First-principles data

| formula | symmetry | system | functional | remark | result | observed |
|---|---|---|---|---|---|---|
| AuGaClBr$_{3}$ | P1, no. 1 | - | PBEsol+D3 | - | hole mass (harmonic mean over directions) 1.071 m_e | - |
| Cs2Cu2HfTe4 | C222 | - | TASK | - | hole mass (harmonic mean over directions) 1.222 m_e | - |
| C$_{2}$H$_{6}$Hg$_{2}$O$_{6}$S$_{2}$ | C2/c, no. 15 | under 1.5 GPa pressure | MS0 | doubtful | hole mass (harmonic mean over directions) 1.812 m_e | - |
| CsCrTe2 | R3m | +1% biaxial strain in the (0001) plane | GGA-PBEsol | doubtful | hole mass (harmonic mean over directions) 1.499 m_e | - |
| BaSrSc4O8 | P1 | - | r²SCAN | doubtful | hole mass (harmonic mean over directions) 3.681 m_e | - |
| Ga$_{2}$STe$_{2}$ | Imm2, no. 44 | (100) biaxial strain, ε = +1.5% | TASK | - | hole mass (harmonic mean over directions) 0.540 m_e | - |
| LiHg2AlSe4 | I-42m | - | GGA-PBEsol | - | hole mass (harmonic mean over directions) 0.220 m_e | - |
| ReSeTe | P-1, no. 2 | - | mTASK | - | hole mass (harmonic mean over directions) 0.651 m_e | - |
| TeSe$_{3}$O | P1, no. 1 | +3% biaxial strain in (001), no Poisson relaxation | TASK | - | hole mass (harmonic mean over directions) 0.859 m_e | - |
| PbMg3SrN4 | Cm, no. 8 | +1.5% uniaxial strain along [001] | r²SCAN | doubtful | hole mass (harmonic mean over directions) 1.202 m_e | - |
| cadmium aluminate | Imma, no. 74 | (001) biaxial strain, ε = +3% | r²SCAN | - | hole mass (harmonic mean over directions) 1.099 m_e; energy relative to the unstrained cell 15.06 meV/atom; mean in-plane stress, positive in tension 7.245 GPa | - |
| Zn$_{2}$CdSnO$_{4}$ | Imm2, no. 44 | - | r²SCAN | - | hole mass (harmonic mean over directions) 0.430 m_e | - |
| SiGeS$_{4}$ | I-4, no. 82 | (100) biaxial strain, ε = -2% | r²SCAN | - | hole mass (harmonic mean over directions) 1.112 m_e; energy relative to the unstrained cell 4.710 meV/atom; mean in-plane stress, positive in tension -1.582 GPa | - |
| ytterbium arsenate | I4$_{1}$/amd, no. 141 | ε = +3% along [001], all other strain components zero | MS2 | doubtful | hole mass (harmonic mean over directions) 2.730 m_e | - |
| BaSr2MgTe4 | P-1 | - | GGA-PBEsol | - | hole mass (harmonic mean over directions) 0.311 m_e; energy relative to the P2/m order with 46% unlike pairs -19.59 meV/atom | - |
| CdCu2I4 | I-42m | - | LDA | - | hole mass (harmonic mean over directions) 0.473 m_e | - |
| Al$_{5}$GaP$_{5}$As | Pmm2, no. 25 | shear strain of +4.5% between the [001] and [010] directions | GLLB-SC | - | hole mass (harmonic mean over directions) 0.370 m_e | - |
| CaNbVO$_{6}$ | P-1, no. 2 | P-1 configuration, 67% heteroatomic pairs | GGA-PBEsol | doubtful | hole mass (harmonic mean over directions) 2.704 m_e | - |
| indium monoselenide | C2/m, no. 12 | -1.5% biaxial strain in (100), no Poisson relaxation | TASK | - | hole mass (harmonic mean over directions) 0.345 m_e | unstrained InSe (hexagonal): hole mass = 0.5 m_e (in the basal plane) |
| C$_{3}$H$_{3}$N$_{7}$O$_{3}$ | P-1, no. 2 | - | rVV10 | doubtful | hole mass (harmonic mean over directions) 3.769 m_e | - |
| ZrTi$_{4}$O$_{10}$ | P-3m1, no. 164 | - | rVV10 | - | hole mass (harmonic mean over directions) 2.819 m_e | - |
| MgPb$_{4}$SSe$_{4}$ | I4/m, no. 87 | under 1.5 GPa pressure | AM05 | - | hole mass (harmonic mean over directions) 0.194 m_e | - |
| Zn2Pb4I11Br | Pm | - | rVV10 | - | hole mass (harmonic mean over directions) 1.404 m_e | - |
| Sr$_{2}$CaIn$_{2}$As$_{4}$ | C2/m, no. 12 | - | r²SCAN | - | hole mass (harmonic mean over directions) 0.544 m_e | - |
| Sr4Zr3O10 | I4/mmm | +3% uniaxial strain along [100], other dimensions held | TM | - | hole mass (harmonic mean over directions) 1.498 m_e | - |
| LiICl$_{2}$ | P6$_{3}$/mmc, no. 194 | under 0.5 GPa pressure | r²SCAN | - | hole mass (harmonic mean over directions) 0.881 m_e; median energy of the optical transitions 6.461 eV | - |
| silicon dioxide | P2$_{1}$, no. 4 | - | r²SCAN | doubtful | hole mass (harmonic mean over directions) 2.634 m_e | - |
| CsTl$_{2}$TaSe$_{4}$ | I-42m, no. 121 | - | GGA-PBEsol | - | hole mass (harmonic mean over directions) 0.584 m_e; shear modulus (Hill average) 6.27 GPa; Young's modulus (Hill average) 16.96 GPa; elastic constant C11 53.14 GPa; elastic constant C12 9.04 GPa | - |
| Ag$_{2}$PdHg$_{2}$Cl$_{8}$ | C2/m, no. 12 | - | r²SCAN | - | hole mass (harmonic mean over directions) 1.063 m_e | - |
| KCa2BiO5 | Immm | - | TASK | doubtful | hole mass (harmonic mean over directions) 2.182 m_e | - |
| Pb$_{2}$AlNbO$_{6}$ | Fm-3m, no. 225 | +1.2% uniaxial deformation along [110] | GGA-PBEsol | - | hole mass (harmonic mean over directions) 0.411 m_e; energy relative to the unstrained cell 1.216 meV/atom; uniaxial stress, positive in tension 2.949 GPa | - |
| CsNa2AsSe4 | I-42m | - | SCAN+rVV10 | - | hole mass (harmonic mean over directions) 1.737 m_e | - |